RuOF2 (space group Immm) | r2SCAN+rVV10 and HSE06 | electronic contribution to the dielectric constant: 13.4 | ε_0 − ε_∞: 12.1 | refractive index (RI): 3.66 | linear birefringence: 4.229 | reflectivity below the band gap: 0.326 | electronic polarizability: 9.16 Å³ per formula unit
hexagonal Sc₂CuAgO₄ (space group P6̄m2), for T = 600 K | DFT-r2SCAN | κ_lat: 8.7 W/m-K | isotopically pure lattice thermal conductivity: 8.7 W/m-K | κ_L at 100 nm grain size: 6.5 W/m-K | thermal diffusivity of the lattice: 3.0 mm²/s | C_V: 2.93 MJ/(m³ K) | heat-capacity-weighted relative anharmonic linewidth (% of phonon frequency): 5.8